r2SCAN+rVV10 run on vitreous GeS2, reaction Ge-S + H2O → Ge-OH + H-S of one molecule with one Ge-S bond, attack at the Ge of one GeS4 unit, 2.23 Å bond taken as typical, leaving S shared by 2 Ge with a bridging angle of 109° (remark: a learned potential made the glass; rough, as the saddle's unstable mode wasn't resolved) finished: zero-point vibrational energy (ZPVE) correction to the saddle-point energy relative to the free molecule and the gas-free glass = 0.03 eV
r2SCAN+rVV10 run on amorphous HfSiO4, reaction Hf-O + NH3 → Hf-NH2 + H-O of one molecule with one Hf-O bond, at one 2.11 Å bond picked as typical, with the attacked Hf bonded to 6 O, and the leaving O to 1 Si and 2 Hf at angles of 92° and 135° to the bond (remark: a learned potential made the glass; other bonds change too; the attacked bond doesn't fully break) finished: zero-point vibrational energy (ZPVE) correction to the saddle-point energy relative to the free molecule and the gas-free glass = 0.08 eV, zero-point vibrational energy correction to the reaction energy (isolated molecule and bare glass as reactants) = 0.14 eV
r2SCAN+rVV10 run on (001) SnF4 surface, ligand transfer F* + Al(CH3)3 → CH3* + AlF(CH3)2, which hands CH3 to a top Sn atom (originally bonded to 6 F), lateral cell area of 1.65 nm² finished: zero-point energy correction to the transition-state energy, relative to the separated reactants = 0.07 eV, ΔE_ZPE for the reaction, from isolated reactants to isolated products = 0.05 eV
r2SCAN+rVV10 run on hydrogenated amorphous silicon carbonitride (SiCN:H) with 39% H (modelled as Si36N22C28H54), reaction Si-CH3 + H2S → Si-SH + CH4 of one molecule with one Si-CH3 bond, at one 1.87 Å bond picked as typical, with the attacked Si bonded to 1 H and 3 C, and the leaving C to 3 H and 1 Si at angles of 105°, 113° and 114° to the bond (remark: the glass is a bond-switching model; the highest of 2 saddles) finished: zero-point vibrational energy (ZPVE) correction to the saddle-point energy relative to the free molecule and the gas-free glass = 0.04 eV
r2SCAN+rVV10 run on Cl-terminated Ge(100)-(2×1), one Cl per dimer atom, etch step (*Ge)GeCl3 + Cl(g) → *Ge• + GeCl4(g) (Cl• breaking the last Ge-Ge back bond; once the site has reacted with 2 Cl2), lateral cell area of 1.28 nm² (remark: includes the strain of a crowded layer; without the halogen atom's spin-orbit coupling) finished: zero-point energy correction to the transition-state energy, relative to the separated reactants = 0.01 eV, ZPE contribution to the adsorption energy of the unreacted adsorbed state = 0.01 eV, ΔE_ZPE for the reaction, from isolated reactants to isolated products = 0.02 eV
r2SCAN+rVV10 run on hydrogenated amorphous SiC with 42 atomic percent hydrogen (simulated as Si40C44H60), reaction Si-CH3 + HCl → Si-Cl + CH4 of one molecule with one Si-CH3 bond, at one 1.88 Å bond picked for a low transition state and as typical, with the attacked Si bonded to 4 C, and the leaving C to 3 H and 1 Si at angles of 106°, 108° and 120° to the bond (remark: the glass is a bond-switching model; a higher saddle may lie on the way) finished: zero-point vibrational energy (ZPVE) correction to the saddle-point energy relative to the free molecule and the gas-free glass = 0.03 eV
r2SCAN+rVV10 run on amorphous SiOₓ with x = 1.75 (modelled as Si40O70), reaction Si-O + NH3 → Si-NH2 + H-O of one molecule with one Si-O bond, at one 1.61 Å bond picked as typical, with the attacked Si bonded to 4 O, and the leaving O to 2 Si at an angle of 142° to the bond (remark: the glass is a bond-switching model; rough, as the saddle's unstable mode wasn't resolved) finished: zero-point vibrational energy (ZPVE) correction to the saddle-point energy relative to the free molecule and the gas-free glass = 0.03 eV
r2SCAN+rVV10 run on low-cristobalite SiO2(101) carrying 4.9 single silanol (≡Si–OH) sites per nm², etch step (*O)3SiF + HCl(g) + H2O(g) → (*O)2SiClF + *OH + H2O(g) (HCl breaking the Si-O back bond, with H2O as the proton's relay), periodic slab with a lateral area of 1.63 nm² finished: ZPE correction to the transition-state energy relative to the separated reactants = 0.21 eV, ZPVE correction to ΔE_coads of the two molecules in the pre-reaction state = 0.15 eV, ZPE(separated products) − ZPE(separated reactants) = 0.13 eV